compound	case	theory	remark	result
aqueous-phase reaction of HF2⁻ with the hydrogen-terminated Si9 cluster of Si(100) that cleaves the SiH-Si bond under the surface dimer	3 further explicit waters, etchant at 1 mol/L, direct path with no adduct	ωB97M-V/SMD//B3LYP-D4	this method missed its lab check; the change with temperature is unreliable; a lower path may exist	ΔG‡(80 °C, largest rise from reactants or any earlier minimum) 117.4 kJ/mol; lg(k/s⁻¹) per bond from Eyring theory at 80 °C and c(etchant) = 1 mol/L -4.5
gas-phase reaction SbH2(NiPr2) → SbH2(NHiPr) + propene	-	PBE0-D3(BJ)	-	magnitude of the imaginary frequency at the transition state 1549 cm⁻¹; C-H distance of the breaking bond at the TS 1.595 Å; N-C distance of the breaking bond at the TS 1.539 Å; N-H distance of the forming bond at the TS 1.195 Å
low-density amorphous InGaZnO4 (5.24 g/cm³)	O atom (bonded to 1 In, 1 Ga and 1 Zn at 1.86 to 2.11 Å), defect-free, quenched sample 1	r2SCAN	such values missed their lab check; a learned potential made the glass	¹⁷O NMR quadrupolar coupling parameter C_Q 4.78 MHz; asymmetry parameter of the nuclear quadrupole interaction 0.79
substitutional aluminum on an nickel site in a-Zr61Ni39	mean over sites	PBEsol on r2SCAN geometries	not checked against measurements; a learned potential made the glass; only 2 sites gave a value	substitutional energy with respect to bulk aluminum and bulk nickel 0.06 eV